DFT results

crystal & case & functional & remark & result \\
\hline
α-quartz SiO2(0001) with 9.7 geminal silanols per nm² & etch step (*O)SiCl3 + HCl(g) + H2O(g) → *OH + H2O(g) + SiCl4(g) (HCl breaking the last Si-O back bond, with H2O as the proton's relay; once the site has reacted with 1 HCl), 1.44 nm² cell & RPBE//r2SCAN+rVV10 & not checked against measurements; a proton is already shared or passed in the adsorbed state & combined adsorption energy E$_{ads}$ of both molecules in the pre-reaction complex (negative if favourable) -0.34 eV \\
(0001)-oriented beta-Si$_{3}$N$_{4}$ with surface concentrations of 6.0 NH$_{2}$/nm2 and 6.0 NH/nm2 & reaction N-Ta(NtBu)(NEt2)2* + NH3 + NH3 → N-Ta(NtBu)(NH2)(NEt2)* + HNEt2 + NH3 (co-reactant's ligand exchange; following N-H* + Ta(NtBu)(NEt2)3 → N-Ta(NtBu)(NEt2)2* + HNEt2; the grafted Ta is bonded to one NH of the surface), simulation cell of area 1.50 nm² & r2SCAN+rVV10 & not checked against measurements & E$_{ads}$ of both molecules co-adsorbed before reaction, negative when bound -0.85 eV; net energy change from isolated reactants to isolated products 0.24 eV; E(separated products) − E(separated reactants) at the best site found 0.15 eV; net energy change for adsorption plus surface reaction, starting from separated reactants and excluding product desorption -0.27 eV; E$_{des}$ (both gaseous products) 0.51 eV \\